Simulation summary

## monoclinic CaP5 (P21/m, monoclinic)
r²SCAN results
visible light transmission (VLT) through a 10 nm film: 51 %
hyperbolic spectral bandwidth Δ(ħω): 0.36 eV
mean imaginary part of the interband dielectric function from 800 to 2500 nm: 3.8

## monoclinic PtCaGe (P21/c, monoclinic)
r²SCAN results
enthalpy of formation: -0.97 eV per atom

## triclinic ZrTlPS5 (P-1, triclinic)
r2SCAN+rVV10 results
C44: 8.8 GPa
C55: 8.4 GPa
C66: 8.0 GPa
C14: 4.3 GPa
C15: 1.0 GPa
C16: 2.6 GPa

## orthorhombic CuLuPbSeS2 (Cmcm, orthorhombic)
r²SCAN results
mean Bader basin volume V_Bader of Pb: 24.0 Å3
mean Bader basin volume V_Bader of Lu: 13.8 Å3
mean Bader basin volume V_Bader of Cu: 13.0 Å3
mean Bader basin volume V_Bader of Se: 28.1 Å3
mean Bader basin volume V_Bader of S: 27.2 Å3

## orthorhombic Ag2Cs2GeS4 (Fddd, orthorhombic)
r2SCAN+rVV10 results
enthalpy of formation: -0.82 eV per atom

## Sc6FeCo (I4/mmm)
r²SCAN results
scandium 3d density of states at the Fermi energy per eV per scandium atom: 0.58
iron 3d density of states at the Fermi energy per eV per iron atom: 0.27
cobalt 3d density of states at the Fermi energy per eV per cobalt atom: 0.10

## monoclinic SnTl4Se4 (P21/c, monoclinic)
r2SCAN+rVV10 results
thallium 6s occupation number per atom: 1.8
occupied Tl 6s band center relative to the valence band maximum: -4.46 eV
thallium 6p occupation number per atom: 1.0
tin 5s occupation number per atom: 1.2
occupied Sn 5s band center relative to the valence band maximum: -7.93 eV
tin 5p occupation number per atom: 2.0

## monoclinic C6H8ClNO (P21/c, monoclinic)
HSE06 results
calculated smallest direct gap: 4.35 eV
calculated band gap in the presence of spin-orbit coupling: 4.34 eV

## monoclinic IrLaSr2O6 (C2/m, monoclinic), 193Ir Mössbauer spectroscopy
r²SCAN results
isomeric shift of iridium referred to Ir metal: -0.02 mm/s

## orthorhombic NpEuN3 (Imma, orthorhombic)
r²SCAN results
unscreened Drude plasma energy: 1.42 eV
smallest principal Drude plasma energy ħω_p: 1.23 eV
ħω of the lowest plasmon: 13.01 eV
solar absorptance αs (opaque): 67 %
visible light transmission (VLT) through a 10 nm film: 41 %
hyperbolic spectral bandwidth Δ(ħω): 0.00 eV

## tetragonal Cu2BiPrO2Se2 (P4mm, tetragonal)
r²SCAN results
abs(CQ) for Cu: 6.48 MHz
highest Cu NQR frequency: 3.66 MHz
Vzz at the O nucleus: -5.01 ×10²¹ V/m²
ηQ(O): 0.97
abs(CQ) for O: 3.10 MHz
highest O NQR frequency: 0.824 MHz

## PaSnSe3 (P21/m)
r2SCAN+rVV10 shifted to the HSE06 gap results
calculated E_onset − Eg: 0.27 eV
photon energy at which the direct absorption coefficient reaches 10 μm⁻¹: 3.21 eV
direct absorption coefficient at 589 nm: 5.4 per μm
photovoltaic efficiency limit of a 0.5 μm film from direct optical transitions: 23.0 %